First-principles data

## ordered InTe0.5S2.5 (P1)
r2SCAN+rVV10 results
mass per unit volume: 3.89 g/cm3
energy relative to the most stable decomposition products: 114 meV atom⁻¹
cohesive energy: 3.27 eV per atom

## CaAl2Si2-type BaCd2As2 (P-3m1)
r2SCAN results
mass per unit volume: 6.14 g/cm3
energy relative to the most stable decomposition products: -86 meV atom⁻¹
cohesive energy: 2.79 eV per atom

## Hg2GeTe4 (I-42m)
r2SCAN+rVV10 results
mass per unit volume: 6.87 g/cm3
energy relative to the most stable decomposition products: 24 meV atom⁻¹
cohesive energy: 2.33 eV per atom

## YZnGe (P63/mmc)
r2SCAN results
mass per unit volume: 6.24 g/cm3
energy relative to the most stable decomposition products: -69 meV atom⁻¹
cohesive energy: 3.94 eV per atom
total DOS at the Fermi energy: 0.17 per eV per atom

## Pd4Au3Bi (I4/mmm)
r2SCAN results
mass per unit volume: 14.82 g/cm3
energy relative to the most stable decomposition products: 15 meV atom⁻¹
cohesive energy: 3.78 eV per atom
total DOS at the Fermi energy: 0.38 per eV per atom

## Co3Ga4 (R-3m)
r2SCAN results
mass per unit volume: 8.41 g/cm3
energy relative to the most stable decomposition products: 34 meV atom⁻¹
cohesive energy: 3.81 eV per atom
total DOS at the Fermi energy: 0.62 per eV per atom

## ZnGaAlO4 (Imma)
r2SCAN results
mass per unit volume: 5.44 g/cm3
energy relative to the most stable decomposition products: 8 meV atom⁻¹
cohesive energy: 5.20 eV per atom

## ScGe (Cmcm)
r2SCAN results
mass per unit volume: 5.12 g/cm3
energy relative to the most stable decomposition products: -40 meV atom⁻¹
cohesive energy: 4.84 eV per atom
total DOS at the Fermi energy: 0.47 per eV per atom

## Ta4GeB (P4/nbm)
r2SCAN results
mass per unit volume: 14.73 g/cm3
energy relative to the most stable decomposition products: 114 meV atom⁻¹
cohesive energy: 7.42 eV per atom
total DOS at the Fermi energy: 0.46 per eV per atom

## Zr8O2N3 (C2/m)
r2SCAN results
mass per unit volume: 6.90 g/cm3
energy relative to the most stable decomposition products: 107 meV atom⁻¹
cohesive energy: 6.79 eV per atom
total DOS at the Fermi energy: 0.43 per eV per atom

## Hf3C2N (P-3m1)
r2SCAN+rVV10 results
mass per unit volume: 13.07 g/cm3
energy relative to the most stable decomposition products: 7 meV atom⁻¹
cohesive energy: 8.19 eV per atom
total DOS at the Fermi energy: 0.15 per eV per atom

## cubic ReO3 (Pm-3m), no spin
r2SCAN results
mass per unit volume: 7.40 g/cm3
cohesive energy: 5.78 eV per atom
total DOS at the Fermi energy: 0.21 per eV per atom
observed: ReO3 (cubic, Pm-3m): density 7.424 g/cm³ (293 K, X-ray density)